Computed values

crystal; case; functional; remark; result
amorphous SiO2 film surface with an areal OH density of 4.1/nm²; "RuO4 adsorbed on a full inhibitor layer of CF3COOH (bound by CF3COOH + OH* → C2O2F3* + H2O; 3.4 per nm²), less one molecule per cell,, 1.45 nm² of surface per supercell"; transition-state theory on optB88-vdW//r2SCAN+rVV10; "not checked against measurements; one patch of a glass that a learned potential made; the slab has a lower form; with estimated vibrations"; "Arrhenius activation energy of molecular desorption at 250 °C 0.41 eV; log10 k_des (k_des in s⁻¹) for desorption of the intact molecule at 150 °C 10.5; log10 k_des (k_des in s⁻¹) for desorption of the intact molecule at 250 °C 11.4; log10 k_des (k_des in s⁻¹) for desorption of the intact molecule at 350 °C 12.1"
amorphous Si3N4 with 4.3 NH2 and 4.3 NH per nm², carrying the product of N-H* + Ru(C6H6)(chd) → N-Ru(C6H6)(chd·H)*; H2 adsorbed, 1.16 nm² cell; transition-state theory on rev-vdW-DF2//r2SCAN+rVV10; "not checked against measurements; one patch of a glass that a learned potential made; the precursor's own reaction is doubtful; the slab has a lower form"; "Arrhenius activation energy of molecular desorption at 250 °C 0.05 eV; log10 k_des (k_des in s⁻¹) for desorption of the intact molecule at 150 °C 12.4; log10 k_des (k_des in s⁻¹) for desorption of the intact molecule at 250 °C 12.5; log10 k_des (k_des in s⁻¹) for desorption of the intact molecule at 350 °C 12.6; log10 k_des (k_des in s⁻¹) for desorption of the intact molecule at 450 °C 12.6"
amorphous HfO2 film surface with an areal OH density of 6.7/nm²; "tetrakis(tert-butoxo)hafnium adsorbed on a full inhibitor layer of bis(dimethylamino)dimethylsilane (bound by SiMe2(NMe2)2 + H* → SiC4H12N* + C2H7N; 1.7 per nm²), less one molecule per cell,, 1.19 nm² of surface per supercell"; transition-state theory on ωB97M-V//r2SCAN+rVV10; "not checked against measurements; crowded by its periodic images; one patch of a glass that a learned potential made; with estimated vibrations"; "Arrhenius activation energy of molecular desorption at 250 °C 1.52 eV; log10 k_des (k_des in s⁻¹) for desorption of the intact molecule at 150 °C 2.8; log10 k_des (k_des in s⁻¹) for desorption of the intact molecule at 250 °C 6.2; log10 k_des (k_des in s⁻¹) for desorption of the intact molecule at 350 °C 8.6"
clean Mo(110) surface; "MoCl5 adsorbed on a full inhibitor layer of diethyl disulfide (bound by Et2S2 → 2 C2H5S*; 2.6 per nm²), less one molecule per cell,, 1.54 nm² of surface per supercell"; transition-state theory on optB88-vdW//r2SCAN+rVV10; "not checked against measurements; the inhibitors move aside, over an unknown barrier; with estimated vibrations"; "Arrhenius activation energy of molecular desorption at 400 °C 5.97 eV; log10 k_des (k_des in s⁻¹) for desorption of the intact molecule at 250 °C -39.5; log10 k_des (k_des in s⁻¹) for desorption of the intact molecule at 400 °C -26.7; log10 k_des (k_des in s⁻¹) for desorption of the intact molecule at 550 °C -18.5"
Cu2O(100) with a bridging OH density of 5.6 nm⁻², as a model of the native oxide on Cu; "bis(ethylcyclopentadienyl)ruthenium adsorbed on a full inhibitor layer of (dimethylamino)trimethylsilane (bound by SiMe3(NMe2) + H* → SiC3H9* + C2H7N; 2.8 per nm²), less one molecule per cell,, 1.43 nm² of surface per supercell"; transition-state theory on HSE06-D3(BJ)//r2SCAN+rVV10; "not checked against measurements; with estimated vibrations"; "Arrhenius activation energy of molecular desorption at 250 °C 0.86 eV; log10 k_des (k_des in s⁻¹) for desorption of the intact molecule at 150 °C 8.0; log10 k_des (k_des in s⁻¹) for desorption of the intact molecule at 250 °C 10.0; log10 k_des (k_des in s⁻¹) for desorption of the intact molecule at 350 °C 11.3"
clean Cu(111) surface; "HfCl4 adsorbed on a full inhibitor layer of benzotriazole (bound by benzotriazole → C6H4N3* + ½ H2; 4.7 per nm²), less one molecule per cell,, 1.48 nm² of surface per supercell"; transition-state theory on rev-vdW-DF2//r2SCAN+rVV10; "not checked against measurements; the inhibitors move aside, over an unknown barrier; with estimated vibrations"; "Arrhenius activation energy of molecular desorption at 250 °C 1.01 eV; log10 k_des (k_des in s⁻¹) for desorption of the intact molecule at 150 °C 4.8; log10 k_des (k_des in s⁻¹) for desorption of the intact molecule at 250 °C 7.1; log10 k_des (k_des in s⁻¹) for desorption of the intact molecule at 350 °C 8.7"
clean W(110) surface; "Si2Cl6 adsorbed on a full inhibitor layer of (dimethylamino)trimethylsilane (bound by SiMe3(NMe2) → SiC5H14N* + ½ H2; 2.0 per nm²), less one molecule per cell,, 1.48 nm² of surface per supercell"; transition-state theory on rev-vdW-DF2//r2SCAN+rVV10; "not checked against measurements; its electronic state is in doubt; with estimated vibrations"; "Arrhenius activation energy of molecular desorption at 400 °C 0.65 eV; log10 k_des (k_des in s⁻¹) for desorption of the intact molecule at 250 °C 10.6; log10 k_des (k_des in s⁻¹) for desorption of the intact molecule at 400 °C 12.0; log10 k_des (k_des in s⁻¹) for desorption of the intact molecule at 550 °C 12.9"
amorphous TiO2 with 4.1 OH per nm²; "bis(ethylcyclopentadienyl)ruthenium adsorbed on a full inhibitor layer of trimethoxy(propyl)silane (bound by Si(nPr)(OMe)3 + H* → SiC5H13O2* + CH4O; 2.0 per nm²), less one molecule per cell,, 1.46 nm² cell"; transition-state theory on HSE06-D3(BJ)//r2SCAN+rVV10; "not checked against measurements; one patch of a glass that a learned potential made; with estimated vibrations"; "Arrhenius activation energy of molecular desorption at 250 °C 0.98 eV; log10 k_des (k_des in s⁻¹) for desorption of the intact molecule at 150 °C 6.5; log10 k_des (k_des in s⁻¹) for desorption of the intact molecule at 250 °C 8.8; log10 k_des (k_des in s⁻¹) for desorption of the intact molecule at 350 °C 10.3"
clean Ru(0001) surface; "H2O adsorbed on a full inhibitor layer of benzaldehyde (bound by benzaldehyde → C7H5O* + ½ H2; 2.5 per nm²), 1.57 nm² of surface per supercell"; transition-state theory on rev-vdW-DF2//r2SCAN+rVV10; "r2SCAN+rVV10 missed its lab check on layers' densities and losses; includes a rearrangement of the surface"; "Arrhenius activation energy of molecular desorption at 250 °C 0.48 eV; log10 k_des (k_des in s⁻¹) for desorption of the intact molecule at 150 °C 11.6; log10 k_des (k_des in s⁻¹) for desorption of the intact molecule at 250 °C 12.7"
amorphous Al2O3 film surface with an areal OH density of 7.2/nm²; "tricarbonyl(cycloheptatriene)molybdenum adsorbed on a full inhibitor layer of acetylacetone (enol) (bound by Hacac + OH* → C5H7O2* + H2O; 3.6 per nm²), less one molecule per cell,, 1.11 nm² of surface per supercell"; transition-state theory on HSE06-D3(BJ)//r2SCAN+rVV10; "not checked against measurements; one patch of a glass that a learned potential made; the slab has a lower form; with estimated vibrations"; "Arrhenius activation energy of molecular desorption at 250 °C 0.62 eV; log10 k_des (k_des in s⁻¹) for desorption of the intact molecule at 150 °C 10.5; log10 k_des (k_des in s⁻¹) for desorption of the intact molecule at 250 °C 12.0; log10 k_des (k_des in s⁻¹) for desorption of the intact molecule at 350 °C 12.9"
clean TiN(100) surface; "tricarbonyl(trimethylenemethane)ruthenium adsorbed on a full inhibitor layer of acetic acid (bound by AcOH → C2H3O2* + ½ H2; 5.6 per nm²), less one molecule per cell,, 1.78 nm² of surface per supercell"; transition-state theory on rev-vdW-DF2//r2SCAN+rVV10; "not checked against measurements; with estimated vibrations"; "Arrhenius activation energy of molecular desorption at 250 °C 0.77 eV; log10 k_des (k_des in s⁻¹) for desorption of the intact molecule at 150 °C 8.3; log10 k_des (k_des in s⁻¹) for desorption of the intact molecule at 250 °C 10.1; log10 k_des (k_des in s⁻¹) for desorption of the intact molecule at 350 °C 11.3"
amorphous Ta2O5 film surface with an areal OH density of 4.7/nm²; "HfCl4 adsorbed on a full inhibitor layer of butylphosphonic acid (bound by BuPO3H2 + OH* → PC4H10O3* + H2O; 4.7 per nm²), less one molecule per cell,, 1.27 nm² of surface per supercell"; transition-state theory on HSE06-D3(BJ)//r2SCAN+rVV10; "not checked against measurements; one patch of a glass that a learned potential made; the reference layer relaxed to a lower form; the slab has a lower form; with estimated vibrations"; "Arrhenius activation energy of molecular desorption at 250 °C 1.74 eV; log10 k_des (k_des in s⁻¹) for desorption of the intact molecule at 150 °C -3.3; log10 k_des (k_des in s⁻¹) for desorption of the intact molecule at 250 °C 0.7; log10 k_des (k_des in s⁻¹) for desorption of the intact molecule at 350 °C 3.4"
Mo native oxide, modeled as a-MoO3 with 4.1 OH/nm²; dichlorobis(cyclopentadienyl)hafnium adsorbed, 1.46 nm² of surface per supercell; transition-state theory on optB88-vdW//r2SCAN+rVV10; "not checked against measurements; one patch of a glass that a learned potential made"; "Arrhenius activation energy of molecular desorption at 250 °C 1.07 eV; log10 k_des (k_des in s⁻¹) for desorption of the intact molecule at 150 °C 5.6; log10 k_des (k_des in s⁻¹) for desorption of the intact molecule at 250 °C 8.0; log10 k_des (k_des in s⁻¹) for desorption of the intact molecule at 350 °C 9.7; log10 k_des (k_des in s⁻¹) for desorption of the intact molecule at 450 °C 10.8"